{"formula": "monoclinic HfO2", "sg": "P2_1/c", "case": "substitutional Te impurity at the O site (Te_{O}), charge +1, spin 1/2, on the O site with 3 Hf at a mean 2.08 Å, about C1 symmetry, nucleus: O with 4 Hf at 2.17 to 2.26 Å, 2.85 Å from the atom with the most spin", "xc": "HSE", "remark": "this charge is never the stable one", "smallest-magnitude principal value of the ¹⁷O hyperfine tensor [MHz]": -24.0, "intermediate-magnitude principal value of the ¹⁷O hyperfine tensor [MHz]": -24.0, "¹⁷O A-tensor eigenvalue of largest magnitude [MHz]": -47.9, "core correction A_1c to the ¹⁷O Fermi-contact hyperfine coupling [MHz]": 6.29}